Within PET-OMat-S (machine-learned potential), a neutral Pt-on-Nb antisite in Nb2Mn3Pt (space group R-3m) (24-atom cell, from the pure elements) is found to have an energy of formation of 0.02 eV.
The (001) facet of Mo2 Ta5 (space group C2/m, monoclinic) (7.2 Å thick film) was studied in DFT-r2SCAN, where its γ_surf equals 3.20 J m-2.
The (11-20) surface of Ca4In3 (space group R-3) (14.5 Å film) was studied in DFT-HSE06 (remark: doubtful: it includes the strain energy of another functional's geometry), where its γ_surf equals 0.67 J m-2.
A two-dimensional crystal of Se4 Sn1 Zr1 (space group P21/m, monoclinic) (2L) was studied in HSE12s, where its computed E_g^dir equals 1.652 eV.
Within DFT-HSE06, the (110) facet of ordered CdSe0.5Te0.5 (space group I-42d, tetragonal) (8.9 Å thick film) is found to have a γ_surf of 0.26 J m-2.
Within DFT-PBEsol, the (110) facet of ordered FeGe0.5Si0.5 (space group P4/mmm, tetragonal) (3.9 Å thick film) is found to have a γ_surf of 1.66 J m-2.
The (10-10) facet of Al3 Ru1 Sn2 Y3 (space group P-62m, hexagonal) (18.6 Å thick film) was studied in DFT-HSE06, where its computed energy band gap equals 0.00 eV.
A neutral iron vacancy defect (Vac_Fe) (site 4 of 4) in Co1 Fe15 (space group Pm-3m, cubic) (supercell of 32 atoms) was studied in PBEsol+DMFT, where its highest long-lived on-site d-electron moment in the paramagnetic (PM) phase equals 2.112 μ_B and its largest instantaneous d-shell magnetic moment equals 2.536 μ_B.